NbSrF7 (P21/m) by DFT-r2SCAN -> mean separation ⟨d⟩ between niobium and its 7 closest neighbors 1.960 angstrom